Relaxed structures from a DFT study of the reaction H2(g) + Cl* → H* + HCl(g) (exchange with a surface group; the molecule's H atom bonds to the surface group's Cl atom, and the rest of the molecule stays on the surface) at a surface In atom on otherwise clean InP(001)-2×4 with mixed dimers

They can include metastable forms and reference structures, such as a clean host or a free molecule. Learned potentials proposed many of the starting structures, and made any amorphous part.

A slab (ClH25In50P50), relaxed in r2SCAN+rVV10 with the first 56 atoms held:
126
Lattice="16.6476 0 0 0 16.6476 0 0 0 30" pbc="T T F"
H 0.994 0 6
H 3.168 0 6
H 7.33 0 6
H 9.317 0 6
H 11.492 0 6
H 15.654 0 6
H 3.168 4.162 6
H 5.155 4.162 6
H 7.33 4.162 6
H 11.492 4.162 6
H 13.479 4.162 6
H 15.654 4.162 6
H 0.994 8.324 6
H 3.168 8.324 6
H 7.33 8.324 6
H 9.317 8.324 6
H 11.492 8.324 6
H 15.654 8.324 6
H 3.168 12.486 6
H 5.155 12.486 6
H 7.33 12.486 6
H 11.492 12.486 6
H 13.479 12.486 6
H 15.654 12.486 6
P 2.081 0 6.929
P 6.243 0 6.929
P 10.405 0 6.929
P 14.567 0 6.929
P 2.081 4.162 6.929
P 6.243 4.162 6.929
P 10.405 4.162 6.929
P 14.567 4.162 6.929
P 2.081 8.324 6.929
P 6.243 8.324 6.929
P 10.405 8.324 6.929
P 14.567 8.324 6.929
P 2.081 12.486 6.929
P 6.243 12.486 6.929
P 10.405 12.486 6.929
P 14.567 12.486 6.929
In 2.081 2.081 8.4
In 6.243 2.081 8.4
In 10.405 2.081 8.4
In 14.567 2.081 8.4
In 2.081 6.243 8.4
In 6.243 6.243 8.4
In 10.405 6.243 8.4
In 14.567 6.243 8.4
In 2.081 10.405 8.4
In 6.243 10.405 8.4
In 10.405 10.405 8.4
In 14.567 10.405 8.4
In 2.081 14.567 8.4
In 6.243 14.567 8.4
In 10.405 14.567 8.4
In 14.567 14.567 8.4
P 4.173 2.073 9.847
P 12.514 2.071 9.847
P 8.342 6.197 9.831
P 8.342 14.52 9.833
P 0.023 2.118 9.929
P 8.344 2.142 9.868
P 0.023 6.203 9.945
P 4.172 6.247 9.855
P 12.516 6.251 9.855
P 0.022 10.433 9.926
P 4.173 10.388 9.855
P 12.515 10.384 9.855
P 8.343 10.463 9.87
P 0.023 14.534 9.942
P 4.171 14.58 9.857
P 12.517 14.588 9.857
In 8.376 8.31 11.246
In 8.377 16.637 11.242
In 4.222 0.013 11.304
In 12.643 0.017 11.31
In 4.206 4.152 11.331
In 12.513 4.153 11.323
In 4.23 8.317 11.307
In 12.632 8.317 11.313
In 4.215 12.48 11.318
In 12.502 12.483 11.309
In 0.049 0.012 11.42
In 8.41 4.197 11.394
In 0.049 8.327 11.418
In 8.41 12.517 11.39
In 0.09 4.149 11.514
In 0.09 12.473 11.484
P 6.321 8.231 12.715
P 10.483 8.235 12.663
P 6.316 16.582 12.713
P 10.491 16.589 12.659
P 6.313 4.218 12.829
P 6.313 12.555 12.826
P 2.179 0.063 12.93
P 14.554 4.115 12.949
P 10.459 4.22 12.872
P 2.179 8.33 12.93
P 14.565 12.447 12.933
P 10.456 12.557 12.869
P 14.627 0.058 12.992
P 2.213 4.119 13.01
P 14.626 8.328 12.99
P 2.199 12.448 12.994
In 3.22 14.608 13.948
In 3.29 6.247 14.007
In 13.496 6.225 14.007
In 13.558 14.586 13.951
In 3.439 2.063 14.127
In 13.343 2.079 14.129
In 10.495 10.328 14.11
In 3.35 10.357 14.058
In 6.289 10.35 14.116
In 13.435 10.375 14.057
In 6.467 2.035 14.167
In 10.31 2.011 14.16
In 10.74 14.642 14.44
In 6.148 6.274 14.471
In 10.637 6.307 14.461
In 6.033 14.606 14.453
P 8.39 9.749 15.515
In 8.38 15.792 15.481
P 8.39 1.679 15.822
In 8.392 7.079 15.993
H 8.406 10.485 16.724
Cl 8.396 7.066 18.376

A slab (ClH27In50P50), relaxed in r2SCAN+rVV10 with the first 56 atoms held:
128
Lattice="16.6476 0 0 0 16.6476 0 0 0 30" pbc="T T F"
H 0.994 0 6
H 3.168 0 6
H 7.33 0 6
H 9.317 0 6
H 11.492 0 6
H 15.654 0 6
H 3.168 4.162 6
H 5.155 4.162 6
H 7.33 4.162 6
H 11.492 4.162 6
H 13.479 4.162 6
H 15.654 4.162 6
H 0.994 8.324 6
H 3.168 8.324 6
H 7.33 8.324 6
H 9.317 8.324 6
H 11.492 8.324 6
H 15.654 8.324 6
H 3.168 12.486 6
H 5.155 12.486 6
H 7.33 12.486 6
H 11.492 12.486 6
H 13.479 12.486 6
H 15.654 12.486 6
P 2.081 0 6.929
P 6.243 0 6.929
P 10.405 0 6.929
P 14.567 0 6.929
P 2.081 4.162 6.929
P 6.243 4.162 6.929
P 10.405 4.162 6.929
P 14.567 4.162 6.929
P 2.081 8.324 6.929
P 6.243 8.324 6.929
P 10.405 8.324 6.929
P 14.567 8.324 6.929
P 2.081 12.486 6.929
P 6.243 12.486 6.929
P 10.405 12.486 6.929
P 14.567 12.486 6.929
In 2.081 2.081 8.4
In 6.243 2.081 8.4
In 10.405 2.081 8.4
In 14.567 2.081 8.4
In 2.081 6.243 8.4
In 6.243 6.243 8.4
In 10.405 6.243 8.4
In 14.567 6.243 8.4
In 2.081 10.405 8.4
In 6.243 10.405 8.4
In 10.405 10.405 8.4
In 14.567 10.405 8.4
In 2.081 14.567 8.4
In 6.243 14.567 8.4
In 10.405 14.567 8.4
In 14.567 14.567 8.4
P 4.172 2.073 9.847
P 12.514 2.07 9.847
P 8.342 6.197 9.832
P 8.342 14.519 9.833
P 0.023 2.118 9.929
P 8.343 2.143 9.867
P 0.023 6.203 9.946
P 4.172 6.247 9.855
P 12.516 6.251 9.855
P 0.022 10.433 9.926
P 4.172 10.388 9.854
P 12.515 10.384 9.854
P 8.343 10.464 9.869
P 0.023 14.535 9.943
P 4.171 14.58 9.857
P 12.517 14.587 9.858
In 8.376 8.311 11.246
In 8.377 16.637 11.24
In 4.223 0.013 11.304
In 12.643 0.017 11.311
In 4.207 4.152 11.331
In 12.513 4.153 11.323
In 4.231 8.317 11.307
In 12.631 8.318 11.313
In 4.215 12.48 11.317
In 12.502 12.482 11.308
In 0.049 0.012 11.42
In 8.41 4.197 11.394
In 0.049 8.327 11.418
In 8.41 12.517 11.39
In 0.09 4.149 11.514
In 0.09 12.473 11.484
P 6.322 8.232 12.716
P 10.482 8.235 12.664
P 6.317 16.583 12.712
P 10.49 16.588 12.659
P 6.313 4.219 12.83
P 6.313 12.555 12.826
P 2.18 0.063 12.93
P 14.554 4.115 12.949
P 10.459 4.22 12.873
P 2.18 8.329 12.93
P 14.565 12.447 12.932
P 10.456 12.556 12.869
P 14.627 0.059 12.992
P 2.213 4.118 13.009
P 14.626 8.328 12.989
P 2.199 12.449 12.993
In 3.221 14.608 13.948
In 13.558 14.586 13.949
In 3.291 6.247 14.006
In 13.496 6.225 14.005
In 3.44 2.063 14.126
In 13.343 2.079 14.128
In 10.493 10.328 14.11
In 3.348 10.357 14.057
In 6.287 10.351 14.117
In 13.435 10.375 14.058
In 6.467 2.036 14.167
In 10.31 2.011 14.16
In 10.74 14.642 14.439
In 6.149 6.274 14.471
In 10.637 6.308 14.461
In 6.034 14.606 14.451
P 8.389 9.749 15.516
In 8.38 15.793 15.481
P 8.391 1.678 15.823
In 8.392 7.081 15.994
H 8.405 10.484 16.726
Cl 8.398 7.07 18.377
H 11.356 11.594 21.758
H 10.718 11.827 22.056

A slab (ClH27In50P50), relaxed in r2SCAN+rVV10 with the first 56 atoms held:
128
Lattice="16.6476 0 0 0 16.6476 0 0 0 30" pbc="T T F"
H 0.994 0 6
H 3.168 0 6
H 7.33 0 6
H 9.317 0 6
H 11.492 0 6
H 15.654 0 6
H 3.168 4.162 6
H 5.155 4.162 6
H 7.33 4.162 6
H 11.492 4.162 6
H 13.479 4.162 6
H 15.654 4.162 6
H 0.994 8.324 6
H 3.168 8.324 6
H 7.33 8.324 6
H 9.317 8.324 6
H 11.492 8.324 6
H 15.654 8.324 6
H 3.168 12.486 6
H 5.155 12.486 6
H 7.33 12.486 6
H 11.492 12.486 6
H 13.479 12.486 6
H 15.654 12.486 6
P 2.081 0 6.929
P 6.243 0 6.929
P 10.405 0 6.929
P 14.567 0 6.929
P 2.081 4.162 6.929
P 6.243 4.162 6.929
P 10.405 4.162 6.929
P 14.567 4.162 6.929
P 2.081 8.324 6.929
P 6.243 8.324 6.929
P 10.405 8.324 6.929
P 14.567 8.324 6.929
P 2.081 12.486 6.929
P 6.243 12.486 6.929
P 10.405 12.486 6.929
P 14.567 12.486 6.929
In 2.081 2.081 8.4
In 6.243 2.081 8.4
In 10.405 2.081 8.4
In 14.567 2.081 8.4
In 2.081 6.243 8.4
In 6.243 6.243 8.4
In 10.405 6.243 8.4
In 14.567 6.243 8.4
In 2.081 10.405 8.4
In 6.243 10.405 8.4
In 10.405 10.405 8.4
In 14.567 10.405 8.4
In 2.081 14.567 8.4
In 6.243 14.567 8.4
In 10.405 14.567 8.4
In 14.567 14.567 8.4
P 4.173 2.073 9.847
P 12.514 2.071 9.847
P 8.342 6.197 9.831
P 8.342 14.52 9.833
P 0.023 2.118 9.929
P 8.344 2.143 9.867
P 0.023 6.203 9.945
P 4.172 6.247 9.854
P 12.516 6.251 9.855
P 0.022 10.433 9.926
P 4.173 10.388 9.854
P 12.515 10.384 9.855
P 8.343 10.463 9.87
P 0.023 14.534 9.942
P 4.171 14.58 9.857
P 12.517 14.588 9.858
In 8.376 8.311 11.246
In 8.377 16.637 11.242
In 4.223 0.013 11.304
In 12.643 0.018 11.311
In 4.207 4.152 11.331
In 12.513 4.153 11.324
In 4.23 8.317 11.307
In 12.631 8.317 11.313
In 4.215 12.481 11.318
In 12.502 12.483 11.309
In 0.048 0.012 11.42
In 8.41 4.197 11.393
In 0.049 8.327 11.418
In 8.41 12.517 11.39
In 0.09 4.149 11.514
In 0.09 12.473 11.484
P 6.321 8.231 12.715
P 10.482 8.235 12.664
P 6.316 16.582 12.713
P 10.491 16.589 12.659
P 6.313 4.218 12.829
P 6.313 12.554 12.826
P 2.179 0.063 12.93
P 14.554 4.115 12.949
P 10.459 4.221 12.873
P 2.179 8.33 12.93
P 14.565 12.447 12.933
P 10.456 12.557 12.869
P 14.627 0.059 12.992
P 2.213 4.119 13.009
P 14.626 8.328 12.989
P 2.199 12.449 12.994
In 3.22 14.608 13.948
In 3.291 6.247 14.007
In 13.496 6.225 14.006
In 13.559 14.586 13.951
In 3.439 2.063 14.125
In 13.343 2.079 14.13
In 6.288 10.35 14.116
In 10.494 10.328 14.11
In 3.349 10.357 14.057
In 13.435 10.375 14.057
In 6.465 2.035 14.168
In 10.308 2.012 14.16
In 10.74 14.643 14.44
In 6.149 6.273 14.47
In 10.638 6.308 14.462
In 6.034 14.605 14.453
P 8.39 9.748 15.515
In 8.38 15.792 15.481
P 8.389 1.679 15.822
In 8.391 7.079 15.993
H 8.405 10.484 16.725
Cl 8.391 7.065 18.375
H 2.533 6.371 20.011
H 2.713 5.655 20.082

A slab (ClH27In50P50), relaxed in r2SCAN+rVV10 with the first 56 atoms held:
128
Lattice="16.6476 0 0 0 16.6476 0 0 0 30" pbc="T T F"
H 0.994 0 6
H 3.168 0 6
H 7.33 0 6
H 9.317 0 6
H 11.492 0 6
H 15.654 0 6
H 3.168 4.162 6
H 5.155 4.162 6
H 7.33 4.162 6
H 11.492 4.162 6
H 13.479 4.162 6
H 15.654 4.162 6
H 0.994 8.324 6
H 3.168 8.324 6
H 7.33 8.324 6
H 9.317 8.324 6
H 11.492 8.324 6
H 15.654 8.324 6
H 3.168 12.486 6
H 5.155 12.486 6
H 7.33 12.486 6
H 11.492 12.486 6
H 13.479 12.486 6
H 15.654 12.486 6
P 2.081 0 6.929
P 6.243 0 6.929
P 10.405 0 6.929
P 14.567 0 6.929
P 2.081 4.162 6.929
P 6.243 4.162 6.929
P 10.405 4.162 6.929
P 14.567 4.162 6.929
P 2.081 8.324 6.929
P 6.243 8.324 6.929
P 10.405 8.324 6.929
P 14.567 8.324 6.929
P 2.081 12.486 6.929
P 6.243 12.486 6.929
P 10.405 12.486 6.929
P 14.567 12.486 6.929
In 2.081 2.081 8.4
In 6.243 2.081 8.4
In 10.405 2.081 8.4
In 14.567 2.081 8.4
In 2.081 6.243 8.4
In 6.243 6.243 8.4
In 10.405 6.243 8.4
In 14.567 6.243 8.4
In 2.081 10.405 8.4
In 6.243 10.405 8.4
In 10.405 10.405 8.4
In 14.567 10.405 8.4
In 2.081 14.567 8.4
In 6.243 14.567 8.4
In 10.405 14.567 8.4
In 14.567 14.567 8.4
P 4.173 2.073 9.847
P 12.514 2.07 9.847
P 8.342 6.198 9.832
P 8.342 14.518 9.833
P 0.023 2.118 9.928
P 8.344 2.144 9.868
P 0.023 6.201 9.945
P 4.172 6.247 9.855
P 12.515 6.251 9.855
P 0.023 10.434 9.926
P 4.173 10.387 9.854
P 12.514 10.386 9.853
P 8.344 10.463 9.87
P 0.023 14.534 9.942
P 4.171 14.58 9.857
P 12.517 14.587 9.857
In 8.376 8.311 11.248
In 8.377 16.637 11.24
In 4.222 0.013 11.304
In 12.642 0.016 11.311
In 4.208 4.152 11.33
In 12.513 4.152 11.321
In 4.23 8.316 11.308
In 12.63 8.319 11.31
In 4.214 12.48 11.317
In 12.502 12.482 11.308
In 0.05 0.012 11.418
In 8.411 4.198 11.395
In 0.05 8.327 11.415
In 8.41 12.516 11.392
In 0.092 4.149 11.515
In 0.09 12.472 11.485
P 6.32 8.231 12.717
P 10.485 8.234 12.664
P 6.316 16.581 12.711
P 10.49 16.589 12.659
P 6.313 4.219 12.83
P 6.312 12.553 12.827
P 2.179 0.061 12.93
P 14.554 4.115 12.946
P 10.461 4.221 12.874
P 2.18 8.328 12.928
P 14.566 12.447 12.932
P 10.457 12.556 12.87
P 14.628 0.059 12.99
P 2.215 4.118 13.009
P 14.625 8.329 12.982
P 2.199 12.449 12.994
In 13.561 14.587 13.949
In 3.286 6.245 14.015
In 13.503 6.226 14.007
In 3.223 14.607 13.951
In 3.442 2.061 14.121
In 13.342 2.078 14.124
In 6.284 10.35 14.119
In 10.495 10.327 14.111
In 3.344 10.358 14.057
In 13.437 10.374 14.058
In 6.467 2.034 14.166
In 10.313 2.011 14.161
In 10.744 14.642 14.44
In 6.149 6.273 14.472
In 10.641 6.309 14.464
In 6.037 14.605 14.452
H 0.056 6.831 15.237
P 8.39 9.747 15.516
In 8.384 15.793 15.482
H 16.645 6.254 15.704
P 8.391 1.679 15.822
In 8.394 7.08 15.994
H 8.407 10.48 16.727
Cl 8.399 7.062 18.375

A slab (H26In50P50), relaxed in r2SCAN+rVV10 with the first 56 atoms held:
126
Lattice="16.6476 0 0 0 16.6476 0 0 0 30" pbc="T T F"
H 0.994 0 6
H 3.168 0 6
H 7.33 0 6
H 9.317 0 6
H 11.492 0 6
H 15.654 0 6
H 3.168 4.162 6
H 5.155 4.162 6
H 7.33 4.162 6
H 11.492 4.162 6
H 13.479 4.162 6
H 15.654 4.162 6
H 0.994 8.324 6
H 3.168 8.324 6
H 7.33 8.324 6
H 9.317 8.324 6
H 11.492 8.324 6
H 15.654 8.324 6
H 3.168 12.486 6
H 5.155 12.486 6
H 7.33 12.486 6
H 11.492 12.486 6
H 13.479 12.486 6
H 15.654 12.486 6
P 2.081 0 6.929
P 6.243 0 6.929
P 10.405 0 6.929
P 14.567 0 6.929
P 2.081 4.162 6.929
P 6.243 4.162 6.929
P 10.405 4.162 6.929
P 14.567 4.162 6.929
P 2.081 8.324 6.929
P 6.243 8.324 6.929
P 10.405 8.324 6.929
P 14.567 8.324 6.929
P 2.081 12.486 6.929
P 6.243 12.486 6.929
P 10.405 12.486 6.929
P 14.567 12.486 6.929
In 2.081 2.081 8.4
In 6.243 2.081 8.4
In 10.405 2.081 8.4
In 14.567 2.081 8.4
In 2.081 6.243 8.4
In 6.243 6.243 8.4
In 10.405 6.243 8.4
In 14.567 6.243 8.4
In 2.081 10.405 8.4
In 6.243 10.405 8.4
In 10.405 10.405 8.4
In 14.567 10.405 8.4
In 2.081 14.567 8.4
In 6.243 14.567 8.4
In 10.405 14.567 8.4
In 14.567 14.567 8.4
P 4.174 2.075 9.847
P 12.514 2.073 9.849
P 8.341 6.198 9.831
P 8.342 14.52 9.833
P 0.022 2.126 9.93
P 8.343 2.14 9.864
P 0.022 6.204 9.946
P 4.172 6.249 9.854
P 12.514 6.254 9.854
P 0.023 10.43 9.928
P 4.174 10.391 9.854
P 12.515 10.386 9.854
P 8.343 10.466 9.866
P 0.023 14.534 9.943
P 4.171 14.58 9.859
P 12.516 14.59 9.859
In 8.376 8.315 11.241
In 8.378 16.637 11.241
In 4.228 0.015 11.303
In 12.641 0.02 11.313
In 4.207 4.155 11.331
In 12.515 4.158 11.323
In 4.226 8.32 11.304
In 12.642 8.318 11.312
In 4.217 12.48 11.322
In 12.5 12.485 11.305
In 0.047 0.016 11.413
In 8.408 4.194 11.388
In 0.049 8.325 11.427
In 8.409 12.517 11.389
In 0.086 4.156 11.525
In 0.098 12.47 11.483
P 10.486 8.233 12.649
P 6.319 8.229 12.704
P 6.319 16.582 12.716
P 10.489 16.589 12.659
P 6.315 4.222 12.828
P 6.318 12.548 12.831
P 2.18 0.067 12.926
P 10.455 4.221 12.867
P 2.184 8.318 12.935
P 14.568 12.449 12.929
P 10.454 12.553 12.87
P 14.628 0.06 12.989
P 2.218 4.134 13.013
P 14.546 4.134 12.958
P 14.623 8.316 12.997
P 2.203 12.453 12.999
In 3.226 14.617 13.948
In 3.336 6.248 14.022
In 13.44 6.232 14.032
In 3.35 10.352 14.048
In 13.435 10.374 14.04
In 13.562 14.584 13.951
In 3.435 2.07 14.117
In 13.347 2.087 14.113
In 6.293 10.338 14.117
In 10.496 10.317 14.102
In 6.461 2.039 14.168
In 10.321 2.014 14.162
In 10.744 14.641 14.437
In 6.218 6.284 14.471
In 10.543 6.312 14.453
In 6.036 14.603 14.452
P 8.396 9.723 15.522
In 8.384 15.796 15.473
P 8.392 1.682 15.82
In 8.387 7.075 16.109
H 8.409 10.518 16.694
H 8.402 7.037 17.841
